Simulation summary

## surface reaction cyclo[CH$_{2}$CH$_{2}$CH$_{2}$CH$_{2}$CH$_{2}$]* → cyclo[CH$_{2}$CH$_{2}$CH$_{2}$CH$_{2}$CH]* + H* on a CsCl-type RuSi(110) surface terminated by both Ru and Si
harmonic transition-state theory on RPBE//rev-vdW-DF2 results
log10 of the reverse rate constant in s⁻¹ at 300 °C, per site at unit coverages: 8.8
log10 of the reactive sticking probability at 300 °C: -17.1

## *CHOH → *HCO + *H on t-MoSi$_{2}$(112) (tetragonal phase, Si-terminated)
harmonic transition-state theory on RPBE//rev-vdW-DF2 results
log10 of the reverse rate constant in s⁻¹ at 300 °C, per site at unit coverages: 3.3